* Ag2Cr2GeS6 (#12), (001)-oriented surface, half a layer of Ag termination above 3 S: r2SCAN change in distance of the outermost Ag atoms from the slab midplane on relaxation -0.75 Å